LDA gives Pt3TeSe5 [P3m1] a density of states within about 0.2 eV of the Fermi level of 0.318 states/eV per atom.